Simulation summary

Crystal & Case & Theory & Remark & Result \\
\hline
fluorine-terminated (101) surface of α-cristobalite SiO$_{2}$ with 4.9 F atoms/nm² & surface Si atom (bonded to F and 3 O, and to N of the adsorbate; 1.2 Å below the adsorbate-free surface's top heavy atom) beside intact adsorbed HNMe2, adsorbed at an areal density of 0.61/nm² & r2SCAN on r2SCAN+rVV10 geometries & - & Bader charge of Si (ground state) 3.24 e; Bader charge of Si (with the core hole, counting its charge) 3.40 e \\
clean Si(100)-p(2×2) with buckled dimers & surface Si atom (bonded to 3 Si, and to Mo of the adsorbate; 0.3 Å below the adsorbate-free surface's top heavy atom) beside the adsorbed product of the step MoO2Cl2 → MoO2Cl* + Cl*, adsorbed at an areal density of 0.85/nm² & r2SCAN on r2SCAN+rVV10 geometries & the product may have lower forms; less sure, as electrons probably drifted into a level that the hole pulls down & Bader charge of Si (with the core hole, counting its charge) -1.18 e \\